[OFR2] Hf2TaMoGe2 [#26]: density of states within about 0.4 eV of the Fermi level = 0.285 states/eV per atom